Simulation summary

Within r²SCAN, MoWP2As2 in Cm, No. 8 (+1.5% biaxial strain in the (010) plane) is found to have a density of states within about 0.2 eV of the Fermi level of 0.157 states/eV per atom, an energy relative to the unstrained cell of 7.695 meV/atom and a mean in-plane stress, positive in tension of 5.204 GPa. AlCuFe2C in P4/mmm, No. 123 was studied in DFT-LDA, where its density of states within about 0.2 eV of the Fermi level equals 0.857 states/eV per atom, its spin polarisation near the Fermi level equals -54.02 %, its shear modulus (Hill average) equals 102.7 GPa, its Young's modulus (Hill average) equals 269.9 GPa, its elastic constant C11 equals 529.3 GPa and its elastic constant C12 equals 140.3 GPa. Within vdW-DF-C09, AuCu3Rh2La4 in Cm, No. 8 (+2% biaxial strain in the (001) plane) is found to have a density of states within about 0.2 eV of the Fermi level of 0.632 states/eV per atom. Within TPSS, AlB2-type HfB2 in P6/mmm (+3% uniaxial strain along [0001], other dimensions held) is found to have a density of states within about 0.2 eV of the Fermi level of 0.101 states/eV per atom, an energy relative to the unstrained cell of 12.21 meV/atom and a uniaxial stress, positive in tension of 13.01 GPa. Within HSE, PdAuBi2 in P-3m1 (at 2 GPa) is found to have a density of states within about 0.2 eV of the Fermi level of 0.297 states/eV per atom and a mean Fermi velocity of 9.813 10⁵ m/s. Within r2SCAN+D3(BJ)-ATM+SOC, Zn4RhIrCa2 in Amm2, No. 38 is found to have a density of states within about 0.2 eV of the Fermi level of 0.400 states/eV per atom. Nb4Al in Fmmm was studied in DFT-LDA, where its density of states within about 0.2 eV of the Fermi level equals 0.980 states/eV per atom. Ni5Pd in P4/mmm (no spin) was studied in MS-B86bl, where its density of states within about 0.2 eV of the Fermi level equals 2.293 states/eV per atom. Al3CuAg2 in P3m1, No. 156 was studied in r²SCAN, where its density of states within about 0.2 eV of the Fermi level equals 0.279 states/eV per atom. Hg4La2Ba in Immm, No. 71 (on the lattice of BaSr2Hg4) was studied in MGGAC, where its density of states within about 0.2 eV of the Fermi level equals 1.192 states/eV per atom. WTaHfN3 in P3m1, No. 156 was studied in DFT-LDA, where its density of states within about 0.2 eV of the Fermi level equals 0.396 states/eV per atom. Within r²SCAN, Al2ZnC in R-3m, No. 166 is found to have a density of states within about 0.2 eV of the Fermi level of 0.212 states/eV per atom and a mean Fermi velocity of 5.941 10⁵ m/s. Within WC, Sn2NiCu4Ag in Pm, No. 6 (+2% biaxial strain in the (010) plane, other dimensions held) is found to have a density of states within about 0.2 eV of the Fermi level of 0.406 states/eV per atom, an energy relative to the unstrained cell of 9.491 meV/atom and a mean in-plane stress, positive in tension of 4.850 GPa. Within r2SCAN+SOC, ordered Ge0.5Si3.5C in Imm2, No. 44 (+2.25% shear strain between [010] and [001]) is found to have a density of states within about 0.2 eV of the Fermi level of 0.051 states/eV per atom. Within OFR2, GePb3 in Pmmn, No. 59 is found to have a density of states within about 0.2 eV of the Fermi level of 0.253 states/eV per atom. Within r²SCAN, Al5SiTe4 in I4/m is found to have a density of states within about 0.2 eV of the Fermi level of 0.264 states/eV per atom. GaCo4Mg3 in P4/mmm, No. 123 (on the lattice of Mg3Rh4Ga) was studied in r²SCAN (remark: doubtful: the cells may be in different spin or electronic states, so their differences needn't come from the stated change), where its density of states within about 0.2 eV of the Fermi level equals 0.565 states/eV per atom, its spin polarisation near the Fermi level equals -43.35 % and its largest spin moment on one atom equals 1.632 μB. Cu3Ga in Pm-3m was studied in HSE, where its density of states within about 0.2 eV of the Fermi level equals 0.239 states/eV per atom, its mean Fermi velocity equals 13.12 10⁵ m/s, its shear modulus (Hill average) equals 36.68 GPa, its Young's modulus (Hill average) equals 100.2 GPa, its elastic constant C11 equals 138.7 GPa and its elastic constant C12 equals 117.2 GPa. Re2V2C3 in C2/m, No. 12 was studied in GGA-PBEsol, where its density of states within about 0.2 eV of the Fermi level equals 0.515 states/eV per atom. Within r²SCAN, AlPbCu2Co2Ti2 in P-4m2, No. 115 (on the lattice of Ti2Co2Cu2GaAl) is found to have a density of states within about 0.2 eV of the Fermi level of 0.548 states/eV per atom. Within r²SCAN, PdNiAu6 in I4/mmm (-1% biaxial strain in the (001) plane) is found to have a density of states within about 0.2 eV of the Fermi level of 0.471 states/eV per atom, an energy relative to the unstrained cell of 0.675 meV/atom and a mean in-plane stress, positive in tension of -0.456 GPa. Within r²SCAN, GaAl2WHf2 in C2/m, No. 12 is found to have a density of states within about 0.2 eV of the Fermi level of 0.542 states/eV per atom. Ga2AlP2As in I4/mmm (on the lattice of In2AlP2As) was studied in GGA-PBEsol, where its density of states within about 0.2 eV of the Fermi level equals 0.569 states/eV per atom. Within PBEsol+SOC, Ni5Fe2Cr in I4/mmm, No. 139 (-3% biaxial strain in the (001) plane) (remark: doubtful) is found to have a density of states within about 0.2 eV of the Fermi level of 0.943 states/eV per atom, a largest spin moment on one atom of 2.380 μB and a largest orbital moment on one atom, in size of 0.056 μB. tetragonal CuSrO2 (+0.75% uniaxial strain along [001]) was studied in HISS, where its density of states within about 0.2 eV of the Fermi level equals 0.134 states/eV per atom, its energy relative to the unstrained cell equals 0.424 meV/atom and its uniaxial stress, positive in tension equals 1.339 GPa. Within LDA (VWN), Ca2Zr2N5 in P4/mmm is found to have a density of states within about 0.2 eV of the Fermi level of 0.523 states/eV per atom. Sn2Cu2Ca in P4/nmm, No. 129 was studied in DFT-LDA, where its density of states within about 0.2 eV of the Fermi level equals 0.414 states/eV per atom. NiPdCo2Fe4 in P4mm, No. 99 (+2% uniaxial strain along [110]) was studied in vdW-DF, where its density of states within about 0.2 eV of the Fermi level equals 0.956 states/eV per atom, its spin polarisation near the Fermi level equals -70.05 % and its largest spin moment on one atom equals 2.887 μB. Within MS-PBEl, Co4EuAs3 in P4/mmm, No. 123 (on the lattice of EuCo4P3) is found to have a density of states within about 0.2 eV of the Fermi level of 0.489 states/eV per atom, a spin polarisation near the Fermi level of 15.14 % and a largest spin moment on one atom of 6.522 μB. Within rVV10, Mn5Si2Al in I4/mmm, No. 139 is found to have a density of states within about 0.2 eV of the Fermi level of 0.862 states/eV per atom, a spin polarisation near the Fermi level of -41.46 %, a shear modulus (Hill average) of 94.54 GPa, a Young's modulus (Hill average) of 246.0 GPa, an elastic constant C11 of 369.6 GPa and an elastic constant C12 of 55.42 GPa. Within WC, PbGeP2 in I-42d, No. 122 is found to have a density of states within about 0.2 eV of the Fermi level of 0.040 states/eV per atom. Within GGA-PBEsol, PdTe2 in P-3m1 (+1.5% biaxial strain in the (10-10) plane) is found to have a density of states within about 0.2 eV of the Fermi level of 0.507 states/eV per atom, a mean Fermi velocity of 6.316 10⁵ m/s, an energy relative to the unstrained cell of 2.854 meV/atom and a mean in-plane stress, positive in tension of 1.374 GPa.